Computed values

Within DFT-HSE06, As₄BeCdGe₂ [I4̄2m] is found to have a formation energy of -0.16 eV/atom.

Within HSE06+D3(BJ), Al₂Se₅ [C2/m] is found to have a formation energy of -0.65 eV/atom.

Ga₂Mn₂Y [I4/mmm] was studied in DFT-HSE06 (remark: not the ground state), where its formation energy equals -0.40 eV/atom.

Within DFT (LDA), AgRbK2OI2 [I4mm] is found to have a formation energy of -1.26 eV/atom.

Within DFT-r2SCAN, aluminum tantalate [Cmmm] is found to have a formation energy of -3.19 eV/atom.

AlBGaInN₄ [I4̄] was studied in BLYP (remark: doubtful: it includes the strain energy of another functional's geometry), where its formation energy equals -0.42 eV/atom.

Within DFT-r2SCAN, MgSe₄Tl₂ [P4̄2m] is found to have a formation energy of -0.58 eV/atom.

Within r2SCAN+D3(BJ)-ATM, BaBrIO₄ [Aea2] is found to have a formation energy of -1.06 eV/atom.

S₄SnZn₂ [I4̄] was studied in SevenNet-l3i5+D3(BJ) (machine-learned potential), where its formation energy equals -0.68 eV/atom.

BaCd₄N₄Sr [C2/m] was studied in rev-vdW-DF2, where its formation energy equals -0.10 eV/atom.

GeIr₃ [I4/mcm] was studied in vdW-DF-cx (remark: doubtful: it includes the strain energy of another functional's geometry), where its formation energy equals -0.07 eV/atom.

AsGeK [P3m1] was studied in DFT-PBEsol, where its formation energy equals -0.30 eV/atom.

Within DFT-r2SCAN, BiCu₃Te₄ [C2/m] is found to have a formation energy of -0.01 eV/atom.

In₂N₅Sc₂Y [R3m] was studied in DFT (LDA) (remark: doubtful: it includes the strain energy of another functional's geometry), where its formation energy equals -1.33 eV/atom.

Within PET-OMAD-S (machine-learned potential), InB4P4Sb [I-4] is found to have a formation energy of -0.09 eV/atom.

Au₂Cu₃In [P6̄2m] was studied in AM05, where its formation energy equals 0.02 eV/atom.